We ran optB88-vdW//r2SCAN+rVV10 on the reaction OH* + triazole → C2H2N3* + H2O (triazole = 1,2,4-triazole) on amorphous HfO₂ surface bearing 6.7 OH groups per nm² (slab cell with a surface area of 1.19 nm²) (remark: r2SCAN+rVV10 missed its lab check on barriers; a lower path may exist; one patch of a glass that a learned potential made) and found that its Ea from the adsorbed state is 0.73 eV and its TS energy relative to separated reactants is -0.76 eV.

We ran r2SCAN+rVV10 on the etch step (*Si)SiHF2 → *SiF + SiHF(g) (SiHF leaving) on mono-H-terminated Si(111), one H per top-layer Si (A = 1.15 nm² per surface cell) (remark: this method missed its lab check on barriers; the products lie above the transition state; the saddle covers only part of the step; the saddle may be that of another motion) and found that its reaction barrier is 2.53 eV and its overall barrier including desorption (largest rise from any state to a later one) is 2.95 eV.

When the reaction N-H* + MoOF4 → N-MoOF3* + HF on β-Si₃N₄(0001) with surface group densities of 6.0 nm⁻² (OH) and 6.0 nm⁻² (NH) (slab cell with a surface area of 1.50 nm²) is calculated with rev-vdW-DF2//r2SCAN+rVV10 (remark: r2SCAN+rVV10 missed its lab check on barriers; a lower path may exist; includes a surface proton's move; the slab has a lower form), the Ea from the adsorbed state is 2.32 eV.

When the reaction GaCl3(g) → GaCl2* + Cl* (dissociative adsorption) at the two atoms of one dimer (bare Ge and bare Ge) on chlorine-passivated (2×1) reconstruction of the germanium (001) surface, outside the reaction site (lateral cell area of 2.56 nm²) is calculated with HSE06-D3(BJ)//r2SCAN+rVV10 with a ωB97M-V cluster correction (remark: r2SCAN+rVV10 missed its lab check on barriers; a higher saddle may lie on the way; a lower path may exist; the saddle covers only a later part of the step), the activation barrier relative to the start of the reaction pathway is 0.01 eV, the transition state energy with respect to the isolated reactants is -1.71 eV and the reverse reaction barrier is 0.10 eV.

We ran HSE06-D3(BJ)//r2SCAN+rVV10 with a ωB97M-V cluster correction on the etch step (*O)Si(OH)3 + H3PO4(g) → *OH + Si(OH)3(OPO(OH)2)(g) (H3PO4 breaking the last Si-O back bond; once the site has reacted with 1 H2O) on low-quartz SiO₂ (0001) surface covered with geminal silanols at 9.7 OH groups per nm² (1.44 nm² slab model) (remark: r2SCAN+rVV10 missed its lab check on barriers; a barrierless path may exist; a higher saddle may lie on the way) and found that its energy barrier from the adsorbed reactants to the transition state is 1.56 eV, its barrier height relative to the separated reactants is 0.40 eV, its activation energy of the reverse reaction starting from the adsorbed products is 1.29 eV and its overall energy barrier (largest increase from any state to a subsequent one, including desorption) is 1.72 eV.

We ran r2SCAN+rVV10 on the reaction O-AlMe(OiPr)* + H2O → O-Al(OH)(OiPr)* + CH4 (co-reactant's ligand exchange; following O-H* + AlMe2(OiPr) → O-AlMe(OiPr)* + CH4; the grafted Al is bonded to one O and one OH of the surface) on hydroxylated α-Al₂O₃(0001) with 15.3 bridging OH/nm² (lateral cell area of 1.37 nm²) (remark: this method missed its lab check on barriers) and found that its activation barrier from the adsorbed state is 0.72 eV, its transition state energy with respect to the isolated reactants is -0.12 eV and its reverse reaction barrier relative to the adsorbed product state is 1.69 eV.

When the reaction H2O → OH* + H* (dissociative adsorption) on clean ruthenium (0001) surface (lateral cell area of 1.01 nm²) is calculated with rev-vdW-DF2//r2SCAN+rVV10 (remark: r2SCAN+rVV10 missed its lab check on barriers), the activation barrier from the adsorbed state is 0.81 eV, the transition state energy with respect to the isolated reactants is 0.21 eV and the reverse reaction barrier is 1.12 eV.

When the reaction TiCl4 → TiCl3* + Cl* on amorphous TiO₂ surface bearing 4.1 OH groups per nm² (slab cell with a surface area of 1.46 nm²) is calculated with rev-vdW-DF2//r2SCAN+rVV10 (remark: r2SCAN+rVV10 missed its lab check on barriers; one patch of a glass that a learned potential made; the adsorbed molecule has a nearly broken bond), the Ea from the adsorbed state is 0.54 eV.

When the reaction Si-Si + NH3 → Si-NH2 + H-Si of one molecule with one Si-Si bond in Si₄₀C₄₄H₆₀ model of a-SiC:H at 42 at% H (single representative site, bond length 2.33 Å, nearest neighbors 1 H, 1 C and 2 Si for the attacked Si and 3 C and 1 Si for the leaving Si, whose other bonds lie at 99°, 103° and 114° to the breaking bond) is calculated with r2SCAN on r2SCAN+rVV10 geometries (remark: barely checked against measurements; the glass is a bond-switching model; other bonds change too; probably about 0.2 eV too low, to judge by coupled cluster on molecules), the ETS − E(lowest state of the molecule beside the bond) is 1.68 eV.

When the ligand transfer F* + Si(CH3)4 → CH3* + SiF(CH3)3, which hands CH3 to a top Zr atom (originally bonded to 6 F) on β-ZrF4(100) (1.54 nm² cell) is calculated with HSE06-D3(BJ)//r2SCAN+rVV10 (remark: r2SCAN+rVV10 missed its lab check on barriers; a lower path may exist), the intrinsic activation energy (relative to the adsorbed reactant) is 1.56 eV, the TS energy relative to separated reactants is 1.03 eV, the activation energy of the reverse reaction, measured from the adsorbed products is 1.28 eV and the overall barrier including desorption (largest rise from any state to a later one) is 1.56 eV.

When the reaction CH3* + H* → CH4(g) (recombinative desorption) at facing atoms of two dimer rows (Ge-CH3 and Ge-H) on hydrogen-passivated (2×1) reconstruction of the silicon (001) surface, outside the reaction site (lateral cell area of 2.36 nm²) is calculated with RPBE//r2SCAN+rVV10 (remark: r2SCAN+rVV10 missed its lab check on barriers; a state with two lone dangling bonds may have a lower, spin-polarized form), the activation barrier relative to the start of the reaction pathway is 2.23 eV and the reverse reaction barrier relative to the adsorbed product state is 1.14 eV.

We ran RPBE//r2SCAN+rVV10 on the reaction PH3(g) + H* → PH2* + H2(g) (exchange with a surface group; the two bonds swap partners) at a surface Si atom on H-covered Si0.75Ge0.25(001)-2×1, strained to the lattice of Si (−1.0%) (2.36 nm² cell) (remark: not checked against measurements; one random arrangement of the alloy) and found that its activation barrier from the adsorbed state is 2.06 eV, its transition state energy with respect to the isolated reactants is 2.27 eV, its reverse reaction barrier relative to the adsorbed product state is 2.34 eV and its overall energy barrier including desorption (largest rise from any state to a later one) is 2.27 eV.